DFT results

crystal & symmetry & system & experimental value & method & remark & enthalpy of formation [eV per atom] \\
\hline
TiAu6Pb & C2/m & - & - & r2SCAN meta-GGA & - & -0.16 \\
Pb$_{3}$SSe$_{2}$ & C2/m & ordered C2/m structure & - & LAK & doubtful: it includes the strain energy of another functional's geometry & -0.72 \\
MnPt2Sb & I4/mmm & - & - & HSE06 hybrid DFT & doubtful: it includes the strain energy of another functional's geometry & -0.48 \\
Ti$_{2}$Al$_{3}$Ir$_{3}$ & R$\bar{3}$m & - & - & BEEF-vdW & - & -0.66 \\
Ta2Co2SiGe & Pm & - & - & r2SCAN+rVV10 & - & -0.04 \\
Rb$_{2}$PdSSe & Cm & - & - & HSE06 hybrid DFT & - & -1.02 \\
Fe2Hf3Si4 & C2/m & - & - & r2SCAN meta-GGA & - & -0.63 \\
Cs$_{3}$SO$_{4}$F & I4/mcm & - & - & SevenNet-0 (machine-learned potential) & - & -2.07 \\
BeTe & P42/mnm & - & - & rSCAN & doubtful: it includes the strain energy of another functional's geometry & -0.41 \\
Mg$_{2}$ScPd$_{3}$ & P4/mmm & - & - & BLYP & doubtful: it includes the strain energy of another functional's geometry & -0.86 \\
Hf4Zr2FeAs2 & Amm2 & - & - & MS0 & doubtful: it includes the strain energy of another functional's geometry & -0.63 \\
Hf$_{4}$N$_{5}$ & C2/m & - & - & HSE06 hybrid DFT & - & -1.76 \\
Ge$_{2}$Si$_{3}$ & Imma & - & - & LAK & doubtful: it includes the strain energy of another functional's geometry & 0.03 \\
Be$_{3}$HgZn$_{3}$Te$_{7}$ & R3m & - & - & SevenNet-0 (machine-learned potential) & - & -0.36 \\
TaPtS$_{2}$Se$_{2}$ & Cm & - & - & optB88-vdW & doubtful: it includes the strain energy of another functional's geometry & -0.69 \\
Ta5NbC2As2 & Amm2 & - & - & r2SCAN meta-GGA & - & -0.58 \\
ZnGa$_{5}$ & Cmmm & - & - & r2SCAN meta-GGA & - & 0.13 \\
NbCoNO & P4/nmm & - & - & DFT-LDA & - & -1.17 \\
Ga2SeS & P21/m & - & - & r2SCAN meta-GGA & doubtful: it includes the strain energy of another functional's geometry & -0.73 \\
Ti$_{2}$SnSSe$_{5}$ & Cm & - & - & r2SCAN+D3(BJ) & - & -0.99 \\
GeP (germanium monophosphide) & Cmc2$_{1}$ & - & GeP (C2/m): formation enthalpy -21 kJ/mol (298.15 K) & rev-vdW-DF2 & - & 0.00 \\
Bi$_{2}$Sb$_{2}$Se$_{3}$Te$_{3}$ & R3m & 0% unlike-species pairs, R3m ordering & - & PET-OMat-S (machine-learned potential) & doubtful: it includes the strain energy of another functional's geometry & -0.24 \\
Mg$_{2}$NbO$_{3}$ & C2/m & - & - & r2SCAN meta-GGA & - & -2.39 \\
WCo & Pmma & - & - & PET-OMat-S (machine-learned potential) & - & 0.05 \\
AlSbSe & P2$_{1}$/m & - & - & rev-vdW-DF2 & - & -0.46 \\
Ni2Ge & Pnma & - & formation enthalpy -0.383 eV/atom & r2SCAN meta-GGA & - & -0.28 \\
Ti$_{4}$AuZn$_{3}$ & P4/mmm & - & - & DFT (PBEsol) & - & -0.26 \\
CdZr$_{3}$O & Cmcm & - & - & r2SCAN+D3(BJ)-ATM & - & -1.25 \\
Ba$_{2}$AuO$_{2}$I & R$\bar{3}$m & - & - & MACE-MPA-0 (machine-learned potential) & - & -2.01 \\
TiWV$_{2}$C$_{4}$ & C2/m & - & - & DFT (PBEsol) & - & -0.51 \\
EuAg$_{2}$Ga$_{2}$ & I4/mmm & - & - & PET-OMat-S (machine-learned potential) & - & -0.35 \\
Ta$_{2}$Rh$_{3}$ & I4/mmm & - & - & r2SCAN meta-GGA & doubtful: it includes the strain energy of another functional's geometry & -0.50 \\